When a Br_O center in monoclinic HfO2 (P2_1/c) (on O bonded to 3 Hf at 2.08 Å on average, magnetization 1 μB per cell at charge +4 and 0 μB per cell at charge +3) is calculated with r²SCAN (remark: it has rearranged away from the named sites; one charge is never the lowest (negative U); one charge would lose its carrier to a band; such values missed their lab check), the effective phonon energy (charge +4, along the +4/+3 configuration coordinate) is 19 meV, the relaxation energy (charge +3, from the geometry of charge +4) is 0.94 eV, the Huang Rhys factor (charge +3, from the geometry of charge +4) is 30, the effective phonon energy (charge +3, along the +4/+3 configuration coordinate) is 25 meV and the emission width at 0 K (electron capture at charge +4) is 0.49 eV.

We ran r²SCAN on the v_O–v_In center in monoclinic indium gallium zinc oxide (InGaZnO4) (P2/m) (cation-ordered, In site with 6 O neighbours (mean 2.19 Å) and O site with 3 In + 1 Zn neighbours (mean 2.12 Å), moment 1 μB in charge state 0 and 0 μB in charge state -1) (remark: such values missed their lab check) and found that its effective phonon energy (charge 0, along the 0/-1 configuration coordinate) is 25 meV, its relaxation energy (charge -1, from the geometry of charge 0) is 0.60 eV, its Huang Rhys factor (charge -1, from the geometry of charge 0) is 14, its effective phonon energy (charge -1, along the 0/-1 configuration coordinate) is 33 meV and its emission width at 0 K (electron capture at charge 0) is 0.43 eV.

We ran r²SCAN on interstitial H next to interstitial O in beta-Si3N4 (P63/m) (net spin 1 μB at charge 0 and 0 μB at charge -1, in a metastable form at charge 0) (remark: one charge is never the lowest (negative U); such values missed their lab check) and found that its effective phonon energy (charge 0, along the 0/-1 configuration coordinate) is 39 meV, its relaxation energy (charge -1, from the geometry of charge 0) is 1.27 eV, its Huang Rhys factor (charge -1, from the geometry of charge 0) is 27, its effective phonon energy (charge -1, along the 0/-1 configuration coordinate) is 41 meV and its emission width at 0 K (electron capture at charge 0) is 0.58 eV.